DFT results

- RuGdNaH6 (space group No. 216): PBEsol+U+SOC (remark: doubtful) mean electron effective mass 0.63 electron masses
- C14H6Mn2O6 (space group No. 2): HSE06+D3 (remark: doubtful) mean electron effective mass 5.70 electron masses
- N (space group No. 194), (0001) in-plane biaxial strain of -1%: TASK (remark: doubtful: the differences between the cells may be largely numerical noise or rounding) mean electron effective mass 2.19 electron masses
- GaAl2YN4 (space group No. 65): revTPSS mean electron effective mass 0.23 electron masses